Computed values

* KVCl6 in R-3, no. 148: HSE computed band gap 1.90 eV